{"formula": "CsScS2", "sg": "P63/mmc", "case": "-3% uniaxial strain along [1-100]", "xc": "TPSS", "calculated min. direct gap [eV]": 2.564}
{"formula": "Ca2AgO6I", "sg": "R3", "case": "+3% uniaxial strain along [1-100]", "xc": "GW (G0W0 from HSE06)", "calculated min. direct gap [eV]": 4.018}